Calculated properties

Formula; Symmetry; System; Functional; Result
LaCuZnAl2; I-4m2; on the lattice of LaAuZnAl2; HSE06; theoretical band gap 0.00 eV
BaMgTe2 (barium magnesium telluride); P4/mmm; -; r2SCAN; "density 4.709 g/cm³; mean distance to the nearest neighbour 3.324 Å; mean distance from Ba to its 6 nearest neighbours 3.325 Å; mean distance from Mg to its 6 nearest neighbours 3.325 Å"